DFT results

According to r²SCAN+rVV10, Ba2AgO2Br (R-3m) has an energy above hull (E$_{hull}$) of 27 meV/atom, an E$_{coh}$ of 4.64 eV/atom and a density of 5.14 g/cm3. According to r²SCAN, Ti$_{3}$InO (titanium indium oxide) (Pm$\bar{3}$m) has a Ti local moment of 0.62 Bohr magnetons, an In local moment of -0.04 Bohr magnetons and an O local moment of 0.04 Bohr magnetons.